DFT results

Task: estimate the DFT-PBEsol result for the band of the antisymmetric B-H stretch of BH2 bonded to B (one mode per cell) at the reacting site after the step Si-H* + B2H6 → Si-B2H5* + H2 on Si(100)-(2×1), with one H on each dimer atom (1.2 nm² cell) (remark: the product may have lower forms).
Answer: ⟨d⟩ of the stretching bonds 1.202 Å

Q: What does DFT-PBEsol give for the band of the symmetric C-H stretch of CH3 bonded to N (4 modes per cell) at the reacting site after the step O-Mo(NMe2)3* → O-MoH(NMe2)2* + MeN=CH2 (earlier: Mo(NMe2)4 binds at O-H and loses NMe2 as HNMe2) on α-cristobalite SiO2(101) with a single-silanol density of 4.9 nm⁻² (slab model with a cell area of 1.6 nm²) (remark: the product may have lower forms)?
A: The ⟨d⟩ of the stretching bonds is 1.108 Å.

Task: estimate the r2SCAN+rVV10 result for the band of the O-C stretch of CH3 bonded to O (one mode per cell) at the reacting site before the step OMe* → H2C=O* + H* (earlier: OMe is adsorbed alone) on Ru(0001) (clean) (slab model with a cell area of 1.0 nm²).
Answer: ⟨d⟩ of the stretching bonds 1.432 Å and Cartesian force constant of the bonded pair projected onto the bond axis 17.1 eV/Å²

Q: What does DFT-PBEsol give for the band of the antisymmetric N-H stretch of NH2 bonded to Hf (3 modes per cell) at the reacting site before the step N-H* + N-Hf(NH2)3* → (N)2Hf(NH2)2* + NH3 (earlier: HfCl4 binds at N-H and loses Cl as HCl, then NH3 replaces the grafted group's Cl with NH2, releasing HCl (three times)) on β-phase Si3N4 (0001) surface with areal densities of 6.0 NH2/nm² and 6.0 NH/nm² (slab model with a cell area of 1.5 nm²)?
A: The ⟨d⟩ of the stretching bonds is 1.023 Å.